Computed values

InF3 [R-3c] (spin-paired calculation) was studied in r²SCAN+rVV10, where its density equals 5.10 g/cm³ and its cohesive energy equals 4.16 eV/atom. When InF3 (R-3c) is measured, the cohesive energy is 4.31 eV per atom (heats of formation). When InF3 (hexagonal, R-3c) is measured, the density is 4.39 g/cm³ (298 K).
Within DFT (r2SCAN), C4N4Te [P212121] is found to have an electronic permittivity by r2SCAN of 3.84.
The (110) surface of Zr6Ir7Ga16 [Fm-3m] was studied in DFT (r2SCAN), where its surface energy equals 1.45 J/m².
Within DFT (r2SCAN), CaNiSi [P4/nmm] is found to have a bulk modulus of 68 GPa.
ZnRu4O10 [P4_2/mnm] was studied in DFT (r2SCAN), where its shear modulus equals 87 GPa and its Young's modulus equals 233 GPa.
Within r²SCAN+rVV10, KLiS [P4/nmm] is found to have a net magnetic moment of 0.00 μB per atom.
Within DFT (r2SCAN), a (10-10)-oriented surface of Nd7Ni5In6Ge3 [P-6] (remark: on the Nd side of (10−10), with the saddle 0.56 eV below the gas) is found to have a barrier to splitting gaseous H2O in r2SCAN of 0.00 eV.
Ti2Rh [I4/mmm] was studied in DFT (r2SCAN), where its bulk modulus equals 174 GPa.